{"compound": "Mo at the Σ5 (210)[001] symmetric tilt grain boundary in bcc W", "system": "one solute atom per 0.90 nm²", "method": "r2SCAN", "remark": "this method missed its lab check", "segregation energy from a substitutional site in bulk W (negative if bound) (most stable site) [eV]": -0.23}